With DFT (PBE), we obtain for Se substituting for S in NbPbS2 in P63/mmc (6.25% Se) (remark: doubtful) a DOS within ~0.4 eV of E_F of 0.360 states/eV per atom. Calculations on Ca₃Si₅Ge in No. 146 with DFT (PBEsol) yield a DOS within ~0.4 eV of E_F of 0.184 states/eV per atom. With r2SCAN meta-GGA, we obtain for Sc₃HfZr₂FeTe₂ in No. 6 (remark: doubtful) a DOS within ~0.4 eV of E_F of 0.834 states/eV per atom. With DFT (PBE), we obtain for W₃VO₈ in No. 8 a DOS within ~0.4 eV of E_F of 0.333 states/eV per atom.